DFT results

1. ligand exchange reaction [Co(H2O)6]³⁺ + CH2N5⁻ → [Co(CH2N5)(H2O)5]²⁺ + H2O in water, ligand, in any protonation state: 5-aminotetrazolate: r²SCAN-D4/SMD//B3LYP-D4 with no outer waters (remark: the same calculation in ωB97M-V/SMD missed its lab check; the method's mean absolute error on like measurements is 8.8 log units; a ligand is largely a radical, so the oxidation state is only formal) log₁₀ K_bind (25 °C) 18.5
2. conversion of aqueous [Sc(HO2)2(H2O)4]⁺ and HO2⁻ into dissolved [Sc(HO2)3(H2O)3] plus H2O, ligand, in any protonation state: peroxide: r²SCAN-D4/SMD//B3LYP-D4 with no outer waters (remark: the same calculation in ωB97M-V/SMD missed its lab check; the method's mean absolute error on like measurements is 8.8 log units) log₁₀ K_bind (25 °C) 11.7
3. aqueous equilibrium [Y(H2O)8]³⁺ + C6H5O7³⁻ ⇌ [Y(C6H5O7)(H2O)5] + 3 H2O, ligand, in any protonation state: citrate: ωB97M-V/C-PCM//B3LYP-D4 with no outer waters (remark: the same calculation in ωB97M-V/SMD missed its lab check) log₁₀ K_bind (25 °C) 36.9
4. [Hg(H2O)6]²⁺ + NO3⁻ = [Hg(NO3)(H2O)5]⁺ + H2O (aqueous), ligand, in any protonation state: nitrate: DLPNO-CCSD(T)/CBS//B3LYP-D4 plus ωB97M-V/SMD solvation with no outer waters (remark: the same calculation in ωB97M-V/SMD missed its lab check; the method's mean absolute error on like measurements is 9.5 log units) log₁₀ K_bind (25 °C) 2.2
5. ligand exchange reaction [Ga(H2O)6]³⁺ + NCS⁻ → [Ga(NCS)(H2O)5]²⁺ + H2O in water, ligand, in any protonation state: thiocyanate: ωB97M-V/C-PCM//B3LYP-D4 with no outer waters (remark: the same calculation in ωB97M-V/SMD missed its lab check) log₁₀ K_bind (25 °C) 12.8
6. reaction of aqueous CuF2(H2O)4 with F⁻ to form CuF3(H2O)⁻ and 3 H2O: LC-ωPBE-D3(BJ)/SMD//B3LYP-D4 with no outer waters (remark: the same calculation in ωB97M-V/SMD missed its lab check; the method's mean absolute error on like measurements is 8.8 log units) log₁₀ K_bind (25 °C) 12.7
7. [Hg(H2O)6]²⁺(aq) + C3H4N2(aq) ⇌ [Hg(C3H4N2)(H2O)5]²⁺(aq) + H2O, ligand, in any protonation state: pyrazole: PBE0-D3(BJ)/SMD//B3LYP-D4 with no outer waters (remark: the same calculation in ωB97M-V/SMD missed its lab check; the method's mean absolute error on like measurements is 8.8 log units) log₁₀ K_bind (25 °C) 5.8
8. [Sn(H2O)5]²⁺(aq) + NH2OH(aq) ⇌ [Sn(NH2OH)(H2O)4]²⁺(aq) + H2O, ligand, in any protonation state: hydroxylamine: PBE0-D3(BJ)/SMD//B3LYP-D4 with 12 explicit outer waters (remark: the same calculation in ωB97M-V/SMD missed its lab check; the method's mean absolute error on like measurements is 2.2 log units) log₁₀ K_bind (25 °C) -0.9
9. reaction [Al(H2O)6]³⁺ + C6H15NO3 ⇌ [Al(C6H16NO3)(OH)(H2O)4]³⁺ + H2O in aqueous solution, ligand, in any protonation state: triethanolamine: PBE0-D3(BJ)/SMD//B3LYP-D4 with 12 explicit outer waters (remark: the same calculation in ωB97M-V/SMD missed its lab check; the method's mean absolute error on like measurements is 2.2 log units) log₁₀ K_bind (25 °C) 4.8
10. the aqueous equilibrium [Ca(H2O)8]²⁺ + H3SiO4⁻ ⇌ [Ca(H3SiO4)(H2O)6]⁺ + 2 H2O, ligand, in any protonation state: silicate: ωB97M-V/SMD//B3LYP-D4 with 12 explicit outer waters (remark: this method missed its lab check; the method's mean absolute error on like measurements is 1.8 log units) log₁₀ K_bind (25 °C) 2.3, standard-state reaction Gibbs free energy (25 °C) -13.2 kJ mol⁻¹
11. [Ru(NH3)4(H2O)2]²⁺(aq) + NH3(aq) ⇌ [Ru(NH3)5(H2O)]²⁺(aq) + H2O: PBE0-D3(BJ)/SMD//B3LYP-D4 with no outer waters (remark: the same calculation in ωB97M-V/SMD missed its lab check; the method's mean absolute error on like measurements is 8.8 log units) log₁₀ K_bind (25 °C) 6.8
12. the aqueous equilibrium [LaF5(H2O)]²⁻ + F⁻ ⇌ [LaF6(H2O)]³⁻: ωB97M-V/SMD//B3LYP-D4 with 12 explicit outer waters (remark: this method missed its lab check; the method's mean absolute error on like measurements is 1.8 log units) log₁₀ K_bind (25 °C) -2.3, standard-state reaction Gibbs free energy (25 °C) 13.2 kJ mol⁻¹